Q: What does r2SCAN meta-GGA give for an O atom (neighbours Ga at 1.86 Å (which has 4 O), Zn at 1.94 Å (4 O), Zn at 2.06 Å (4 O), Zn at 2.09 Å (5 O); 2.32 Å from the defect) at an O vacancy (charge +2; the missing O was bonded to 1 In and 3 Zn; nearest metals Zn at 2.1 Å, In at 2.2 Å, Zn at 2.7 Å, Zn at 2.8 Å and Ga at 3.3 Å) in amorphous InGaZnO4 of low density (5.53 g/cm³) (remark: such values missed their lab check; a learned potential made the glass)?
A: The oxygen-17 quadrupolar coupling C_Q is -3.01 MHz and the EFG tensor asymmetry is 0.68.